DFT results

crystal; space group; case; functional; remark; result
gaseous SiMe(OSiH3); -; name: methyl(siloxo)silicon; B2GP-PLYP-D3(BJ)//ωB97X-D3(BJ); not checked against measurements; "VIE 8.34 eV; AIE 7.79 eV; electron affinity (vertical) 0.10 eV; adiabatic electron affinity EA_ad 0.33 eV; vertical photodetachment energy of the anion 0.59 eV"
antipolar orthorhombic (Pbca) ZrO2 with Si on 6.25% of the cation sites; -; clamped to the polar phase's (001) plane at +3% biaxial strain, in its own lowest orientation, one quasi-random Zr30Si2O64 cell; DFT (LDA); not checked against measurements; "shortest pseudocubic lattice parameter 4.843 Å; intermediate pseudo-cubic cell parameter 5.154 Å; longest pseudocubic axis 5.394 Å"
InGaZnO4 (amorphous, low density, 4.75 g/cm³); -; "Zn atom (bonded to 4 O; 3.40 Å from the defect) at interstitial H (charge +1; as a hydroxyl; nearest metals Ga at 2.4 Å, In at 2.6 Å, Zn at 2.8 Å, Ga at 3.2 Å and Zn at 3.3 Å)"; LAK on r²SCAN geometries; "such values missed their lab check; a learned potential made the glass"; ⁶⁷Zn quadrupole coupling constant (C_Q) 13.6 MHz
(401)/[010] symmetric tilt GB of rutile SnO2; -; -; DFT-r2SCAN; "not checked against measurements; a lower structure may exist"; Griffith work of fracture to the crystal's plain, relaxed surfaces 1.95 J/m²
NH3 adsorbed on bare Ta(110); -; coverage 0.81 per nm², intact; r²SCAN+rVV10; -; "Bader charge on the adsorbate (net, positive for electron loss) 0.04 e; ΔΦ -0.79 eV"
monoclinic ZrO2; P21/c; N on O's site, charge 0, spin 1/2, on the O site with 3 Zr at a mean 2.09 Å, about C1 symmetry, nucleus: Zr with 6 O at 2.04 to 2.27 Å and 1 N at 2.20 Å, 2.2 Å from the atom with the most spin; PBEsol on HSE06 geometries; this charge is never the stable one; "⁹¹Zr quadrupole coupling constant C_Q -28.5 MHz; spin density integrated over the atom's Voronoi cell -0.007 electrons"
clean Ge(100) (p(2×2), buckled dimers); -; one impact of a neutral 25 eV Ar atom, incident along the normal, on a line that passes 0.78 Å from Ge 3.0 Å below the top and 1.28 Å from Ge 4.4 Å below the top, slab at 0 K, depths below the host's highest atom, negative above it; r²SCAN molecular dynamics; one trajectory, not a mean; "total kinetic energy of the slab atoms after 39.1 fs 1.75 eV; total kinetic energy of the slab atoms after 40.9 fs 2.78 eV; total kinetic energy of the slab atoms after 58.5 fs 6.25 eV; total kinetic energy of the slab atoms after 102.2 fs 9.11 eV; total kinetic energy of the slab atoms after 138.3 fs 6.04 eV; total kinetic energy of the slab atoms after 161.5 fs 4.24 eV"
O-site vacancy in 5:1 In:Zn amorphous oxide (cation atomic ratio); -; E_F − E_CBM = 0, Δμ = 0 with respect to ½O2; DD-PBE0; "a learned potential made the glass; not checked against measurements"; "standard deviation over samples of the formation energy at the most stable site, charge +2 0.16 eV; standard deviation over samples of the formation energy at the most stable site, charge 0 0.28 eV"